Simulation summary

Task: estimate the SevenNet-0 (machine-learned potential) result for a vanadium-for-platinum substitution in L12 Fe3Pt (space group Pm-3m) (1 in 8).
Answer: substitutional energy -0.50 eV

Task: estimate the DFT (r2SCAN) result for a gallium-for-gold substitution (next to 5 Au, 1 Cu and 5 In) in Au6CuIn3 (space group R-3) (1 in 24).
Answer: a-axis lattice constant 11.96 Å, c-axis length 9.222 Å, ⟨d⟩ from the doped site to its 11 NNs 2.920 Å and volume change per atom -0.132 %

Q: What does PET-OMAD-S (machine-learned potential) give for TiAgIn (space group P63/mmc)?
A: The ΔEf is -0.08 eV per atom.

Q: What does HSE12s give for a (101)-oriented ZrV2Ga4 surface (space group I4/mmm) (8.0 Å film)?
A: The D(E) averaged from about 0.2 eV below to about 0.2 eV above EF is 0.470 states/eV per atom.

Q: What does hybrid DFT (HSE06) give for a (11-20)-oriented LaIrAl2 surface (space group R3m) (6.5 Å film)?
A: The electron work function is 3.77 eV.

Task: estimate the DFT (LDA) result for a sheet of Zr2Sn3S5Se5 (space group Cm) (1 layer).
Answer: E_vac − E_CBM 6.17 eV

Task: estimate the DFT (r2SCAN) result for a (110)-oriented D4-ordered AgSbTe2 surface (12.0 Å film).
Answer: surface energy γ 0.26 J/m²

Q: What does DFT (PBEsol) give for CoNi5 (space group P4/mmm)?
A: The D(E) averaged from about 0.2 eV below to about 0.2 eV above EF is 1.352 states/eV per atom, the spin polarization around the Fermi energy is -75.59 %, the modulus of rigidity (Hill average) is 116.5 GPa, the aggregate Young's modulus Y (VRH) is 299.6 GPa, the C11 is 427.8 GPa and the C12 is 95.45 GPa.